Computed values

With r²SCAN, we obtain for LiCdP7 (P321, trigonal) a theoretical density of 2.22 g/cc and a cohesive energy of the solid of 3.13 eV/atom.